Simulation summary

Task: estimate the HSE06 result for Al2SiS (space group I-42d).
Answer: enthalpy of formation -0.43 eV per atom

Q: What does HSE06 give for KLa2Ga3Ge5As4O2 (space group #10)?
A: The enthalpy of formation is -1.04 eV per atom.

Q: What does r²SCAN+U give for NbMoO4 (space group #13)?
A: The enthalpy of formation is -2.61 eV per atom.

Task: estimate the r2SCAN result for WRe (space group P42/mmc).
Answer: enthalpy of formation 0.07 eV per atom

Q: What does r2SCAN give for Pb4Cu2Se3S2 (space group C2/m) (no spin)?
A: The enthalpy of formation is -0.51 eV per atom.

Q: What does r2SCAN give for Cs4ZnBeSn2Te8 (space group #9)?
A: The enthalpy of formation is -0.80 eV per atom.

Task: estimate the r2SCAN result for Fe7Ru2Si9 (space group #164).
Answer: enthalpy of formation -0.33 eV per atom

Task: estimate the r2SCAN result for Ba2La2Sc2HfRu2As2O8 (space group I4/mmm).
Answer: enthalpy of formation -2.93 eV per atom

Task: estimate the r2SCAN result for La3Lu5Pd4 (space group #6).
Answer: enthalpy of formation -0.61 eV per atom

Task: estimate the r2SCAN result for La3Sc3Sb5Te (space group #156).
Answer: enthalpy of formation -1.36 eV per atom

Q: What does r²SCAN+U give for Na2NiSnO4 (space group #12)?
A: The enthalpy of formation is -1.80 eV per atom.

Task: estimate the r2SCAN result for PaBi (space group #166).
Answer: enthalpy of formation -0.26 eV per atom

Task: estimate the r2SCAN result for Li13Cr3Mn2Si10HF10 (space group P4mm).
Answer: enthalpy of formation -1.73 eV per atom

Task: estimate the r2SCAN result for MgTa3B8 (space group #191).
Answer: enthalpy of formation -0.63 eV per atom

Q: What does r2SCAN give for TlInF6 (space group #148)?
A: The enthalpy of formation is -2.38 eV per atom.

Experimentally, Al2TiO5 (Cmcm) has a formation enthalpy of -2607 kJ/mol (298 K).
Task: estimate the HSE06 result for Al2TiO5 (space group #15).
Answer: enthalpy of formation -3.12 eV per atom

In the lab, Li2Te (Fm-3m) shows a formation enthalpy of -355.64 kJ/mol (298.15 K).
Task: estimate the r²SCAN+rVV10 result for antifluorite Li2Te (space group #225).
Answer: enthalpy of formation -1.18 eV per atom

Q: What does r2SCAN give for TlAgPa2N4 (space group P-3m1)?
A: The enthalpy of formation is -1.08 eV per atom.

Task: estimate the r²SCAN+U+rVV10 result for Mg9MnO8(AsO4)2 (space group #166).
Answer: enthalpy of formation -2.62 eV per atom

Q: What does r²SCAN+rVV10 give for Sr2Pr3As4Br (space group #194)?
A: The enthalpy of formation is -1.78 eV per atom.

Task: estimate the HSE06+D3 result for CdZnTeSe (space group #160).
Answer: enthalpy of formation -0.62 eV per atom

Task: estimate the r²SCAN+rVV10 result for BeSiS3 (space group #20).
Answer: enthalpy of formation -0.91 eV per atom

Q: What does r2SCAN give for Ti2FeNiAs2 (space group #122)?
A: The enthalpy of formation is -0.77 eV per atom.

Q: What does r2SCAN give for Mo3N2 (space group P63/mmc)?
A: The enthalpy of formation is -0.34 eV per atom.

Q: What does r2SCAN give for ZnSc9N10 (space group #164)?
A: The enthalpy of formation is -1.86 eV per atom.

Task: estimate the r²SCAN+D4 result for HfO(SeO3) (space group C2/c).
Answer: enthalpy of formation -2.32 eV per atom

As measured, BiCuTe2 (phase not stated) has a formation enthalpy of -61.3 kJ/mol (298 K, EMF).
Q: What does HSE06 give for BiCuTe2 (space group #164)?
A: The enthalpy of formation is -0.18 eV per atom.

Task: estimate the HSE06 result for LaCuZnSb2 (space group #156).
Answer: enthalpy of formation -0.66 eV per atom

Q: What does r2SCAN give for Be7Al2SiB2O15 (space group #160)?
A: The enthalpy of formation is -2.82 eV per atom.

Q: What does PBEsol give for CaRhH3 (space group #221)?
A: The enthalpy of formation is -0.65 eV per atom.

Q: What does r2SCAN give for YTa3O9 (space group P21/m)?
A: The enthalpy of formation is -3.31 eV per atom.

Q: What does HSE06 give for In2SiO5 (space group #58)?
A: The enthalpy of formation is -2.08 eV per atom.